F2MoO4Sn (Pmmm) | PET-OMAD-S (machine-learned potential) | G_VRH: 69.05 GPa | E_VRH: 178.7 GPa
WP (P-6m2), at 10 GPa | r2SCAN+rVV10 | density of states within about 0.2 eV of the Fermi energy: 0.331 states/eV per atom | Fermi velocity averaged over the Fermi surface: 7.550 10⁵ m/s
Ge6Si5Sn (Cm) | GFN1-xTB (tight binding) | calculated smallest direct gap: 0.482 eV
Ti2Ga (P63/mmc), at 5 GPa | LDA (remark: without LO-TO splitting) | highest Γ-point phonon frequency: 322 cm⁻¹